Computed values

Zn2SbBr (P3m1), on the lattice of Zn2AsBr | PBE+D3(BJ) | mean distance to the closest neighbouring atom: 2.506 Å | average Sb-site bond length (4 nearest neighbors): 2.461 Å
AuNi$_{4}$Mn$_{2}$Si (R-3m) | SevenNet-l3i5 (machine-learned potential) | lowest q = 0 optical phonon frequency ν$_{opt}$ (minus sign if imaginary): 68.29 1/cm
anatase-type ZrO$_{2}$ (I4$_{1}$/amd), (001) plane strained biaxially by +1% | rigid-ion Morse (force field) | strain energy E$_{s}$: 4.219 meV/atom | average in-plane normal stress (+ tensile, − compressive): 4.696 GPa
NbTiCSi (R3m) | PET-OMat-S (machine-learned potential) | elastic stiffness c44: 27.59 GPa | polycrystalline Poisson's ratio ν (Hill average): 0.368 | isotropic aggregate V$_{P}$: 6.457 km/s | shear sound speed (polycrystalline): 2.949 km/s | Θ$_{D}$ (elastic): 413.3 K
Ti$_{6}$CN$_{5}$ (P2/m) | PET-MAD-S 1.6 (machine-learned potential) | K$_{0}$: 249 GPa
Ga$_{2}$Co$_{3}$Fe$_{3}$C (P4mm), (001) plane strained biaxially by +1% | PET-OMat-S (machine-learned potential) | volume: 11.2 Å³ per atom
Pt3Au (Pm-3m) | MACE-MPA-0 (machine-learned potential) | volume: 16.1 Å³ per atom
InSc$_{2}$YN$_{4}$ (R-3m), (10-10) plane strained biaxially by +2% | PET-OMAD-S+D3(BJ) (machine-learned potential) | volume: 12.3 Å³ per atom
HfMoCN (P3m1) | MACE-MPA-0 (machine-learned potential) | K$_{0}$: 249 GPa
Ga$_{3}$PAs$_{2}$ (P6$_{3}$mc), (10-10) plane strained biaxially by +0.8% | DFT-PBE | effective mass of electrons: 0.03 m_e
MnKCsO$_{3}$ (Cmcm) | DFT-r2SCAN | magnetic moment per atom: 0.00 μ_B/atom
Hf$_{2}$LaKSe$_{6}$ (P4/mmm) | DFT-HSE06 (remark: doubtful: the step to a band edge, which was taken from another method's bands, may not hold here) | theoretical minimum direct band gap: 1.120 eV